We ran PBEsol on intermetallic BaMgAu2In2 (P-3m1) and found that its electronic DOS in a window of about ±0.2 eV centered on the Fermi energy is 0.475 states/eV per atom, its GH is 20.79 GPa, its E_Hill is 55.64 GPa, its second-order elastic constant C11 is 109.2 GPa, its second-order elastic constant C12 is 69.78 GPa and its second-order elastic constant C13 is 27.79 GPa.